Calculated properties

Calculations on the gas-phase dissociative electron attachment e⁻ + SnMe(NH2)2 → Sn(NH2)2⁻ + CH3 with CCSD(T)//ωB97X-D3(BJ) (remark: not checked against measurements) yield a thermochemical onset at 0 K of 0.70 eV.
With B2GP-PLYP-D3(BJ)//ωB97X-D3(BJ), we obtain for dissociative ionization of gaseous Ni(C<sub>2</sub>H<sub>4</sub>)(CO)<sub>3</sub> to Ni(CO)<sub>3</sub>⁺ + C<sub>2</sub>H<sub>4</sub> + 2e⁻ by electron impact (remark: not checked against measurements; the double hybrid and the other functionals disagree) a thermochemical onset at 0 K of 10.67 eV.
With B2GP-PLYP-D3(BJ)//ωB97X-D3(BJ), we obtain for the gas-phase dissociative ionization e⁻ + GaMe2(hfac) → GaMe(hfac)⁺ + CH3 + 2 e⁻ (hfac: hexafluoroacetylacetonato) (remark: not checked against measurements) a thermochemical onset at 0 K of 9.63 eV.
With PBE0-D3(BJ)//ωB97X-D3(BJ), we obtain for the gas-phase dissociative electron attachment e⁻ + WF4(OH) → WF4 + OH⁻ (remark: not checked against measurements) a thermochemical onset at 0 K of 2.46 eV.
With r2SCAN-D4//ωB97X-D3(BJ), we obtain for the gas-phase reaction e + W(CO)<sub>3</sub>(PH<sub>3</sub>) → CO⁺ + W(CO)<sub>2</sub>(PH<sub>3</sub>) + 2e (remark: not checked against measurements) a thermochemical onset at 0 K of 16.46 eV.
Calculations on the gas-phase dissociative electron attachment e⁻ + Rh(iPr-amd)(CO) → Rh(CO) + iPr-amd⁻ (iPr-amd: N,N'-diisopropylacetamidinato) with B2GP-PLYP-D3(BJ)//ωB97X-D3(BJ) (remark: not checked against measurements) yield a thermochemical onset at 0 K of 1.53 eV.
Calculations on the PH<sub>2</sub> + F⁺ + 2e⁻ channel in the electron ionization of gas-phase PH<sub>2</sub>F with ωB97M-V//ωB97X-D3(BJ) (remark: not checked against measurements) yield a thermochemical onset at 0 K of 22.22 eV.
Calculations on the dissociative attachment of a free electron to InHBr<sub>2</sub> (gas phase, products InHBr⁻ and Br) with PBE0-D3(BJ)//ωB97X-D3(BJ) (remark: not checked against measurements) yield a thermochemical onset at 0 K of 1.20 eV.